Calculated properties

Crystal	Space group	System	Method	Remark	Result
Co3NiSi8 (cobalt nickel silicide)	Cmmm	uniaxial strain ε = -2% along [010]	GFN1-xTB (tight binding)	-	energy relative to the unstrained cell 1.233 meV/atom; uniaxial stress, positive in tension -1.602 GPa
SrCr2Nb2O9 (strontium chromium niobium oxide)	Cmc21	-	r2SCAN meta-GGA	-	net magnetic moment 0.43 μB/atom
ordered Ge0.5Si0.5P	P3m1	at p = 0.5 GPa	HSE06 hybrid DFT	-	theoretical band gap 1.44 eV
MnZn4S5 (manganese zinc sulfide)	P3m1	-2.4% (11-20) biaxial strain	DFT (PBEsol)	doubtful: the gap is so narrow that the bands may be inverted	mean electron effective mass 2.45 m_e